Computed values

According to PBEsol on rescaled r2SCAN geometries, the V_Rh–C complex in RhAl [No. 221] (remark: not checked against measurements) has a log10 of the vacancies per host atom needed to trap half of the C (100 °C) of -17.0, a log10 of the vacancies per host atom needed to trap half of the C (400 °C) of -9.7 and a log10 of the vacancies per host atom needed to trap half of the C (800 °C) of -6.4.

At the r2SCAN on rescaled RPBE geometries level, vacancy-trapped carbon in Fe [No. 229] (spin-polarized, FM order) (remark: not checked against measurements; this functional tends to overestimate metals' moments) shows a log10 of the vacancies per host atom needed to trap half of the C (100 °C) of -4.3, a log10 of the vacancies per host atom needed to trap half of the C (400 °C) of -2.6 and a log10 of the vacancies per host atom needed to trap half of the C (800 °C) of -1.9.